Simulation summary

Task: estimate the PBE0-D3(BJ) result for gaseous MoCl5(NH3).
Answer: r_min(Mo–Cl), centre to ligand 2.211 Å, longest Mo–Cl coordination distance at the Mo center 2.304 Å, Mo-L bond length (L bound through N) 2.288 Å, q(Mo) of the central atom, IAO 1.24 e and Bader charge of the central Mo atom 2.16 e

Task: estimate the PBE0-D3(BJ) result for gaseous MoCl3(NH2)2.
Answer: r_min(Mo–Cl), centre to ligand 2.241 Å, longest Mo–Cl coordination distance at the Mo center 2.305 Å, Mo-L bond length (L bound through N) 1.911 Å, q(Mo) of the central atom, IAO 1.38 e and Bader charge of the central Mo atom 2.22 e

Q: What does PBE0-D3(BJ) give for gaseous MoCl5(OH)?
A: The r_min(Mo–Cl), centre to ligand is 2.270 Å, the longest Mo–Cl coordination distance at the Mo center is 2.356 Å, the Mo-L bond length (L bound through O) is 1.834 Å, the q(Mo) of the central atom, IAO is 1.41 e and the Bader charge of the central Mo atom is 2.45 e.

Task: estimate the ωB97X-D3(BJ) result for gaseous MoCl5(NMe3) (name: pentachloro(trimethylamine)molybdenum).
Answer: shortest center-to-ligand Mo-Cl distance 2.236 Å, longest Mo–Cl distance from the central atom to a ligand 2.315 Å, interatomic distance d(Mo-N) 2.417 Å, minimum Cl-Mo-Cl angle 87 degrees, largest angle subtended at Mo by two Cl atoms 178 degrees and minimum Cl-Mo-N angle 83 degrees

Task: estimate the ωB97X-D3(BJ) result for gaseous MoCl5(NHMe)⁺ (doublet, cation of: pentachloro(methylamido)molybdenum) (remark: the ion is at best metastable).
Answer: shortest center-to-ligand Mo-Cl distance 2.170 Å, longest Mo–Cl distance from the central atom to a ligand 2.241 Å, interatomic distance d(Mo-N) 2.223 Å, minimum Cl-Mo-Cl angle 88 degrees, largest angle subtended at Mo by two Cl atoms 162 degrees and minimum Cl-Mo-N angle 80 degrees

Task: estimate the ωB97X-D3(BJ) result for gaseous MoCl5(OMe2)⁺ (singlet, cation of: pentachloro(dimethyl ether)molybdenum).
Answer: shortest center-to-ligand Mo-Cl distance 2.157 Å, longest Mo–Cl distance from the central atom to a ligand 2.230 Å, interatomic distance d(Mo-O) 2.268 Å, minimum Cl-Mo-Cl angle 88 degrees, largest angle subtended at Mo by two Cl atoms 165 degrees and minimum Cl-Mo-O angle 81 degrees

Task: estimate the ωB97X-D3(BJ) result for gaseous MoCl4(NCMe)⁻ (quartet, anion of: (acetonitrile)tetrachloromolybdenum).
Answer: shortest center-to-ligand Mo-Cl distance 2.332 Å, longest Mo–Cl distance from the central atom to a ligand 2.406 Å, interatomic distance d(Mo-N) 2.176 Å, minimum Cl-Mo-Cl angle 94 degrees, largest angle subtended at Mo by two Cl atoms 154 degrees and minimum Cl-Mo-N angle 84 degrees